Calculated properties

harmonic transition-state theory on RPBE//rev-vdW-DF2 run on the reaction HCOOH* → COOH* + H* on Ir(111) precovered with 1.9 (Cp) per nm², 1.61 nm² cell (remark: the layer has a lower arrangement that the search missed; the reactant is unbound in this method, so this means little) finished: log10 k_fwd (s⁻¹) at 200 °C = 10.1, log10 k_fwd (s⁻¹) at 300 °C = 10.5, log10 k_fwd (s⁻¹) at 400 °C = 10.9
harmonic transition-state theory on RPBE//rev-vdW-DF2 run on surface reaction CH3OH_ads → CH3O_ads + H_ads on Ru(0001) with 2.0 × 10¹⁴ cm⁻² of preadsorbed CH2CHCHCH2, 1.02 nm² surface supercell (remark: the reactant is unbound in this method, so this means little) finished: log10 k_fwd (s⁻¹) at 200 °C = 7.5, log10 k_fwd (s⁻¹) at 300 °C = 8.4, log10 k_fwd (s⁻¹) at 400 °C = 9.1
harmonic transition-state theory on rev-vdW-DF2 run on Rh(CH2CHCH2)(CO)2* dissociation to Rh(CH2CHCH)(CO)2* + H* on O/Rh(111) with 7.9 O atoms/nm², 1.01 nm² surface supercell (remark: this method missed its lab check on clean surfaces' barriers; the layer rearranges into a higher form than its reference, and a lower one may exist; the barrier may be too high, as the path starts above the reactants' lowest state; the search may have missed a lower arrangement of the layer; may be too fast, as any rise to the separated fragments isn't counted) finished: log10 k_fwd (s⁻¹) at 200 °C = -2.5, log10 k_fwd (s⁻¹) at 300 °C = 0.3, log10 k_fwd (s⁻¹) at 400 °C = 2.2